First-principles data

r²SCAN on HSE06 geometries gives a nitrogen-on-boron antisite defect neighboring a magnesium substitutional on boron in h-boron nitride (P6₃/mmc, no. 194) (q = 0, S = 1/2, approximately C1 symmetry, experimental lattice) a summed spin population Σρ(B) of 0.13 electrons, a summed spin population Σρ(Mg) of 0.01 electrons and a summed spin population Σρ(N) of 0.86 electrons.

PBEsol on HSE06 geometries gives a tellurium substitutional neighboring a boron substitutional in elemental silicon (0 charge state, S = 1/2, symmetry close to Cs) (remark: the cell is far too small for this state; sensitive to the k-mesh) a summed spin population Σρ(B) of 0.04 electrons, a summed spin population Σρ(Si) of 0.94 electrons and a summed spin population Σρ(Te) of 0.02 electrons.

r²SCAN on HSE06 geometries gives B on Si's site next to a vacancy of O in HfSiO4 (I41/amd) (charge 0, spin 1/2, about Cs symmetry) a summed spin population Σρ(B) of 0.07 electrons, a summed spin population Σρ(Hf) of 0.61 electrons, a summed spin population Σρ(O) of 0.31 electrons and a summed spin population Σρ(Si) of 0.01 electrons.